Calculated properties

GaAs, silicon-vacancy pair (SiAs–VAs), total magnetization (μB): 1 for q = -1, 0 for q = -2, metastable minimum for q = -1
functional: HISS
remark: one charge is never the lowest (negative U); the pair isn't bound at some charges; such values missed their lab check
E<sub>opt</sub> (vertical), electron photoionization to the conduction band from charge -2: 1.18 eV
vertical photoluminescence energy for hole capture at charge -2: 0.54 eV

cubic Y<sub>2</sub>O<sub>3</sub> (Ia-3), yttrium-site zinc (ZnY), Y site with O coordination number 6 and average bond distance 2.28 Å, supercell moment 2 μB for charge +1, 1 μB for charge 0
functional: r2SCAN
remark: the same atoms are lower as another defect; the host also self-traps holes; such energies were too low in their lab check
vertical valence-band-to-defect transition energy, initial charge +1: 0.88 eV

rutile TiO<sub>2</sub>, titanium-site gallium (GaTi), μ<sub>tot</sub>(q = 0) = 1 μB, μ<sub>tot</sub>(q = -1) = 0 μB
functional: DD-r²SCAN
remark: depends on the cell's size; the host also self-traps holes; such values missed their lab check
vertical valence-band-to-defect transition energy, initial charge 0: 1.78 eV

low quartz (SiO<sub>2</sub>), boron-phosphorus pair (BSi–PSi), total magnetization (μB): 1 for q = -1, 0 for q = -2, metastable minimum for q = -1
functional: HSE06
remark: one charge is never the lowest (negative U); the pair isn't bound at some charges; such energies were too low in their lab check
E<sub>opt</sub> (vertical), electron photoionization to the conduction band from charge -2: 4.93 eV
vertical photoluminescence energy for hole capture at charge -2: 2.90 eV

ordered Hf<sub>0.5</sub>Zr<sub>0.5</sub>O<sub>2</sub> (Pc), hafnium-site silicon (SiHf), total magnetization (μB): 0 for q = 0, 1 for q = -1, metastable minimum for q = 0
functional: HISS
remark: such values missed their lab check
E<sub>opt</sub> (vertical), electron photoionization to the conduction band from charge -1: 3.32 eV

monoclinic HfO2 (P21/c), C on O's site next to Sn on Hf's site, on the O site with 3 Hf neighbours at a mean 2.08 Å, net spin 1 μB at charge +1 and 2 μB at charge 0
functional: HISS
remark: one charge is never the lowest (negative U); the spin is unsure; such values missed their lab check
E<sub>opt</sub> (vertical), electron photoionization to the conduction band from charge 0: 5.57 eV

c-In<sub>2</sub>O<sub>3</sub>, nitrogen-vacancy pair (NO–VO), total magnetization (μB): 1 for q = +2, 0 for q = +1, metastable minimum for q = +1
functional: r2SCAN
remark: one charge is never the lowest (negative U); the host also self-traps holes; such energies were too low in their lab check
vertical valence-band-to-defect transition energy, initial charge +2: 1.41 eV

ZnGaInO<sub>4</sub> (P2/m), tin-tungsten pair (SnGa–WIn), ordered cation arrangement, at the In site with 6 O nearest neighbours, mean distance 2.19 Å, net magnetization 1 μB in charge state +3 and 2 μB in charge state +2
functional: HSE06
remark: the same atoms are lower as another defect; the pair isn't bound at some charges; such energies were too low in their lab check
E<sub>opt</sub> (vertical), electron photoionization to the conduction band from charge +2: 1.62 eV
vertical photoluminescence energy for hole capture at charge +2: 1.40 eV

hexagonal La<sub>2</sub>O<sub>3</sub>, oxygen-site carbon (CO), total magnetization (μB): 1 for q = +5, 0 for q = +4, metastable minimum for q = +5
functional: r2SCAN
remark: it has rearranged away from the named sites; one charge is never the lowest (negative U); an unsure charge correction; one charge would lose its carrier to a band; the host also self-traps holes; such energies were too low in their lab check
vertical valence-band-to-defect transition energy, initial charge +5: 1.42 eV

monoclinic ZrO<sub>2</sub> (P2<sub>1</sub>/c), zirconium-site nickel (NiZr), μ<sub>tot</sub>(q = -2) = 2 μB, μ<sub>tot</sub>(q = -3) = 1 μB
functional: HISS
remark: such values missed their lab check
E<sub>opt</sub> (vertical), electron photoionization to the conduction band from charge -3: 1.85 eV